| Formula | Symmetry | Case | Functional | Remark | Result |
|---|---|---|---|---|---|
| ordered Sn0.75Ge0.25Se | Pmc2_1, orthorhombic | - | HSE06 | - | theoretical least direct gap 1.31 eV; theoretical band gap with spin-orbit coupling 1.03 eV |
| GaHfSe3 | P-3m1 | - | r²SCANh | - | net moment 0.00 μB per atom |
| monazite-type NdAsO4 | - | - | the free ion's multiplets | - | free f ion's effective moment at 300 K 3.7 μB |
| NaSbSe2 | Fd-3m | - | r2SCAN | - | electronic permittivity by r2SCAN 10.68 |
| Ni19FeO20 | C2/m, monoclinic | - | r²SCAN+U | - | shear modulus 103 GPa; Young's modulus 266 GPa |
| ScSbO3 | R3m | - | r2SCAN | - | theoretical band gap 3.93 eV |
| ordered Sn0.5Ge0.5 | F-43m, cubic | - | r2SCAN | - | density 5.51 g/cm³; cohesive energy 3.52 eV/atom; states at Fermi level 0.004 per eV per atom |
| VNi14Si | Pmmm, orthorhombic | - | r2SCAN | - | largest atomic moment 0.83 μB; magnetisation 0.51 T; size of the spin polarisation at Fermi level 69 %; lead of parallel spins over the best other order 31 meV per magnetic atom |
| Ba2SrMgTa2O9 | P-3m1 | - | r2SCAN | - | shear modulus 92 GPa; Young's modulus 229 GPa |
| Y2SiO4S | Pbcm | - | r2SCAN | - | volume 14.0 Å³ per atom |
| Ni13Pd2(010) slab | P-1, triclinic | - | r2SCAN | - | surface energy 2.10 J/m² |
| Sc4B2N3 | P-3m1, trigonal | - | r2SCAN | - | volume 10.9 Å³ per atom |
| CsRb2Mg2Cl7 | I4/mmm, tetragonal | - | r²SCAN+rVV10 | - | shear modulus 14 GPa; Young's modulus 36 GPa |
| ordered Cs2Zr0.5Ti0.5As2 | I222, orthorhombic | - | DD-r²SCANH with spin-orbit coupling | - | theoretical band gap 1.32 eV |
| Hf11N12 | P-3m1 | - | r2SCAN | - | volume 11.8 Å³ per atom |
| Nb2S | P4/nmm, tetragonal | - | r²SCAN+rVV10 | - | energy of formation -0.79 eV per atom |
| K4YBi3S8 | R-3m, rhombohedral | - | r²SCAN+rVV10 | - | shear modulus 30 GPa; Young's modulus 75 GPa |
| Li7BiTe2 | I4/mmm | - | r²SCAN+rVV10 | - | density 4.04 g/cm³; energy above competing phases 16 meV/atom; cohesive energy 2.83 eV/atom |
| ordered Ge0.5Si0.5O2 | P2_1, monoclinic | - | r2SCAN | - | shear modulus 32 GPa; Young's modulus 60 GPa |
| ZnGa2Se2S2 | P-42_1m, tetragonal | - | r2SCAN | - | energy of formation -0.81 eV per atom |
| TaMo5N9(13-6) slab | Cm, monoclinic | - | r2SCAN | - | surface energy 2.26 J/m² |
| BiAuO2 | P-1, triclinic | - | r²SCANh | - | net moment 0.00 μB per atom |
| Ga4Si9P10Te3 | Pm-3, cubic | - | HSE06 | - | theoretical band gap 0.90 eV |
| Li6Zn2P | P-3m1 | (01-11) surface | r2SCAN | perhaps lowered by a distortion | surface energy 0.63 J/m² |
| Ti2W2C3N | P6_3/mmc, hexagonal | - | r2SCAN | - | density 10.63 g/cm³; energy above competing phases 10 meV/atom; cohesive energy 7.45 eV/atom; states at Fermi level 0.35 per eV per atom |
| Ti5ZnSb3 | P6_3/mcm, hexagonal | - | r²SCAN+rVV10 | - | volume 17.5 Å³ per atom |
| Sm2IrB3(20-21) slab | P6/mmm, hexagonal | - | r2SCAN | - | surface energy 1.14 J/m² |
| SrBe2P2 | I4/mmm, tetragonal | - | HSE06 | - | net moment 0.00 μB per atom |
| AlSb(21-30) slab | P6_3mc, hexagonal | - | r2SCAN | - | surface energy 0.66 J/m² |
| Ba2Sr2ZrW3O6N6(10-1) slab | C2, monoclinic | - | r²SCAN+rVV10 | a learned potential puts a cut that couldn't be used 0.74 J/m² lower | semilocal electron affinity 2.98 eV; semilocal ionisation energy 4.00 eV |
| Pt4Zn | I4/m, tetragonal | - | r2SCAN | - | volume 15.0 Å³ per atom |
| CsCuTiSeS2 | Cmcm, orthorhombic | - | r²SCAN+rVV10 | - | net moment 0.00 μB per atom |